Within r²SCAN+rVV10, the reaction O-SiHCl2* + O3 → O-SiCl2(OOOH)* (oxidant's insertion; following O-H* + SiHCl3 → O-SiHCl2* + HCl; the grafted Si is bonded to one O of the surface) on hydroxylated (101) surface of α-cristobalite SiO2, 4.9 OH nm⁻², all single silanols (surface supercell of 1.63 nm²) (remark: not checked against measurements) is found to have an adsorption energy before reaction, E(adsorbed) − E(separated) of -0.29 eV, an energy of the product relative to the separated reactants of -3.60 eV and a product energy referenced to the separated reactants, at the energetically preferred site found of -3.88 eV.
The etch step (*N)SiF3 + HCl(g) → *NH + SiClF3(g) (HCl breaking the last Si-N back bond; once the site has reacted with 2 HF) on (0001)-oriented β-Si3N4 covered by OH and NH species at respective areal densities of 6.0 and 6.0 per nm² (in-plane cell area of 1.50 nm²) was studied in HSE06-D3(BJ)//r²SCAN+rVV10 with a ωB97M-V cluster correction (remark: not checked against measurements; a proton is already shared or passed in the adsorbed state; other bonds change too; the reference surface relaxed to a lower form; the surface is metastable, as it has a lower form), where its E_ads = E(surface + reactant) − E(surface) − E(reactant) equals -0.82 eV.
Within HSE06-D3(BJ)//r²SCAN+rVV10, the reaction H2O(g) → OH* + H* (dissociative adsorption) at two top atoms that face each other across a trough (bare Si and bare Si) on otherwise H-terminated Si(110) (surface supercell of 1.25 nm²) (remark: not checked against measurements) is found to have an adsorption energy before reaction, E(adsorbed) − E(separated) of -0.18 eV and an energy of the product relative to the separated reactants of -2.76 eV.
Within RPBE//r²SCAN+rVV10, the reaction Si2Cl6(g) → Si2Cl5* + Cl* (dissociative adsorption; the two halves go to facing atoms of two dimer rows) at whichever two nearby dimer atoms give the lowest path (bare Ge and bare Ge) on clean Ge(001)-2×1 (2.56 nm² cell) (remark: not checked against measurements) is found to have an adsorption energy before reaction, E(adsorbed) − E(separated) of 0.75 eV, an energy of the product relative to the separated reactants of -0.29 eV and a product energy referenced to the separated reactants, at the energetically preferred site found of -0.60 eV.